DFT results

HSE06 run on nitrided SiO₂ layer on the basal faces of 4H-SiC, N atom (bonded to 3 Si at 1.72 to 1.73 Å; 4.5 Å from the defect's centre; 1.0 Å into the amorphous SiO2 from the interface at the Si face (0001) of 4H-SiC) at an O vacancy (charge 0; 3.9 Å into the amorphous SiO2 from the interface at the Si face (0001) of 4H-SiC) in a stack (remark: one small model of the interface) finished: intrinsic-atomic-orbital (IAO) charge of N (ground state) = -1.13 e
rev-vdW-DF2 run on a bilayer of GaSe-type Ga2SSe (S-Ga-Ga-Se from the bottom) on H-MoTe2 in AbA AccA stacking, sites lettered from the bottom, anions in capitals, strained to a common lattice (remark: not checked against measurements) finished: electrostatic potential step (vacuum above minus below) = 258.2 mV
RPBE run on Si at the Σ7 (321)[-111] symmetric tilt grain boundary in fcc Cu, 1.05 solute atoms per nm² (remark: the same calculation in r2SCAN missed its lab check) finished: segregation energy from its most stable site in bulk Cu (negative if bound) (most stable site) = -0.38 eV
PBE0-D3(BJ)//ωB97X-D3(BJ) run on gas-phase dissociation V(tBu)Cl3 → V(tBu)Cl2 + Cl (remark: not checked against measurements) finished: bond dissociation energy at 0 K = 3.43 eV
PBEsol ΔSCF on HSE06 geometries run on amorphous Al₂O₃ capped with amorphous HfO₂, Hf atom (bonded to 1 H at 1.99 Å and 6 O at 2.09 to 2.20 Å; bonded to the added H; 1.4 Å into the amorphous HfO2 from the interface) at an O vacancy with added H (charge -1; 0.3 Å into the amorphous HfO2 from the interface) in a stack (remark: atoms' shifts narrowly missed their lab check; one small model of the interface; includes a wider rearrangement of the stack; the frozen core made Hf's shifts 21% too large in test molecules) finished: core-level Hf 4f binding-energy shift (relative to the same atom without the defect) = -0.43 eV, initial-state part of the Hf 4f shift (relative to the same atom without the defect) = -0.03 eV, final-state (screening) part of the Hf 4f shift (relative to the same atom without the defect) = -0.40 eV
r2SCAN-D4//ωB97X-D3(BJ) run on the gas-phase protolysis W(CH3)6 + HBr → W(CH3)5Br + CH4 (remark: the same calculation in ωB97M-V missed its lab check on activation energies) finished: activation enthalpy at 298 K (from separated reactants, singlet path) = 24.4 kJ/mol
r²SCAN run on am-In₂O₃, In atom (neighbours O at 2.09, 2.13, 2.16 and 2.19 Å; H at 1.84 Å; nearest metal In at 3.19 Å; 1.84 Å from the defect) at an O vacancy with one H 2.5 Å away (charge -1; as H on metal; the missing O was bonded to 3 In; the metals nearest to the vacant site are In at 1.7 Å, In at 2.0 Å, In at 2.5 Å, In at 3.3 Å and In at 4.0 Å) (remark: not checked against measurements; a learned potential made the glass; it may ionize in a larger cell; metals trap two of the electrons, and in HSE06 such forms are almost never as stable as charge +1; without the cell's charged background, about 0.2 eV higher per unit of positive charge; with the core hole its sign may differ) finished: initial-state In 1s binding-energy shift (relative to its element's mean in the defect-free film) = 0.18 eV, initial-state In 1s binding-energy shift (relative to the same atom without the defect) = 0.03 eV
TASK on r2SCAN geometries run on GaP:Se (F-43m, N_Se = 3.9×10²⁰ cm⁻³, 1.56% of P sites), periodic array of neutral dopants, at the undoped r2SCAN lattice, no spin-orbit coupling (remark: the same calculation in HSE06 missed its lab check; the sampled k-points may miss some valleys) finished: Fermi level above the valence band edge = 2.492 eV, optical effective mass of the electrons = 0.357 m_e, unscreened plasma energy = 1.22 eV
rev-vdW-DF2 with HSE06 band edges run on MgZnSe2 in P-4m2, Fe on Zn's site, an ordered alloy, with the pure elements as reservoirs (remark: not checked against measurements) finished: formation energy with Fermi level in mid gap = 1.57 eV, most stable charge with Fermi level in mid gap = 0.00 e
LC-ωPBE-D3(BJ)/SMD//B3LYP-D4 run on aqueous cleavage of the Si-O bond of Si(C(CH3)3)(OH)2-OSiH3 (a cluster model of a low-k film or a silane's monolayer) by water (helped by H3PO4), 3 further explicit waters, etchant at 1 mol/L, associative path (remark: this method missed its lab check) finished: Gibbs energy barrier at 25 °C (largest rise from the reactants or any minimum reached first) = 116.4 kJ/mol, log10 of the Eyring rate per bond in s⁻¹ (25 °C, 1 mol/L of etchant) = -7.6
r2SCAN+rVV10 run on amorphous SnO2, one H2O molecule, at one cell's lowest site, centred 1.72 Å from the nearest atom of the undisturbed glass, closest contact H to O 1.38 Å, at rest (remark: a learned potential made the glass; bonds of the glass change; for the intact gas, which may also react with the glass) finished: harmonic wavenumber of the guest with the glass held still (highest mode) = 3380 cm-1, harmonic wavenumber of the guest with the glass held still (2nd highest mode) = 1840 cm-1, harmonic wavenumber of the guest with the glass held still (3rd highest mode) = 1590 cm-1, harmonic wavenumber of the guest with the glass held still (4th highest mode) = 1170 cm-1, harmonic wavenumber of the guest with the glass held still (5th highest mode) = 930 cm-1, harmonic wavenumber of the guest with the glass held still (6th highest mode) = 820 cm-1
r2SCAN with HSE06 band edges run on tetragonal ordered In₀.₅Al₀.₅P in P4̄m2, Si_P (remark: this method missed its lab check on levels) finished: zero phonon line (electron capture at charge 0) = 1.56 eV, relaxation energy (electron capture at charge 0) = 0.24 eV, mean phonon energy (electron capture at charge 0) = 33 meV, lower bound on the Huang Rhys factor (electron capture at charge 0) = 7.2, classical barrier to nonradiative capture (electron capture at charge 0) = 1.83 eV, emission width at 300 K (electron capture at charge 0) = 0.28 eV
BEEF-vdW on rev-vdW-DF2 geometries run on clean Al(111), ordered monolayer of the thiol C11H22S (R-SH → RS* + ½ H2, R = undec-10-enyl), 4.84 molecules per nm², 1 per cell (remark: not checked against measurements; a thicker slab binds a little more weakly) finished: reaction energy per molecule (from the uncoated surface and the gas, negative if favourable) = -1.54 eV
optB88-vdW//rev-vdW-DF2 run on reaction Rh(C2H4)2(acac)* → Rh(C2H4)2* + acac* on Rh(211) precovered with 5.6 Al per nm², 1.78 nm² cell, acac: acetylacetonate (remark: the same calculation in rev-vdW-DF2 missed its lab check on clean surfaces' barriers; it may split as it lands) finished: activation barrier from the adsorbed reactant = 0.17 eV
DD-RSH-CAM run on Si2CN4 in Aea2, vanadium (V, which isn't a vacancy) on C's site (remark: less sure for a partly filled d or f shell; the carriers may be the host's own; a charge may not be stable; this method missed its lab check) finished: transition level above valence band (-2/-4) = 6.61 eV, transition level below conduction band (-2/-4) = 0.84 eV
HSE06 run on zircon-type hafnium silicate, nearest-neighbor Al_Si–F_O pair, charge +1, spin 1/2, about C1 symmetry, nucleus: F with 1 Al at 1.73 Å and 2 Hf at 2.19 to 2.48 Å, part of the defect, 2.78 Å from the atom with the most spin (remark: in a test radical the isotropic part was over 25% off the all-electron value) finished: principal ¹⁹F hyperfine value (smallest in size) = -9.65 MHz, principal ¹⁹F hyperfine value (middle in size) = -10.3 MHz, principal ¹⁹F hyperfine value (largest in size) = 14.7 MHz, core-polarization part of the isotropic ¹⁹F hyperfine coupling = -3.94 MHz